HSE06 on r²SCAN+rVV10 geometries gives a substrate-free ZrO2 film 3 cation layers thick, cut parallel to the (001) plane of the monoclinic P21/c crystal (adsorbate-free) (remark: not checked against measurements; it may have no barrier to the lower form; only metastable) a surface energy σ (mean of both faces) of 1.68 J/m², a total energy relative to the bulk m-phase (P21/c) of 936.5 meV per cation and an abs(E_vac(top face) − E_vac(bottom face)) of 0.21 eV.
r²SCAN on r²SCAN+rVV10 geometries predicts that a substrate-free Hf0.5Zr0.5O2 film 8 cation layers thick, cut parallel to the (001) plane of the monoclinic P21/c crystal (interleaved Hf and Zr planes, top and bottom surfaces each with 2 H2O adsorbed per 27 Å² cell) (remark: the same calculation in r2SCAN+rVV10 missed its lab check) has a surface energy σ (mean of both faces, relative to the crystal and free H2O at 0 K) of -0.09 J/m² and an adsorption energy per H2O relative to the bare film (negative if favorable) of -1.466 eV.
one-shot HSE06 on r²SCAN+rVV10 orbitals and geometries gives a slab model of the orthorhombic Pca21 HfO2 (001) surface (free-standing, 4 cation layers) (polar c axis, 26 Å² surface cell with 2 H2O adsorbed per face and 1 H⁺ moved from the P+ face to the P− face) (remark: not checked against measurements) a surface energy σ (mean of both faces, relative to the crystal and free H2O at 0 K) of -0.10 J/m², a ΔE vs. bulk m-phase (P21/c) and free H2O at 0 K of 32.0 meV per cation and a bulk energy of the parent phase with respect to monoclinic P21/c bulk of 71.9 meV per cation.